First-principles data

AuSn2As3 (Cc) by r2SCAN+rVV10 -> volume 27.1 Å³ per atom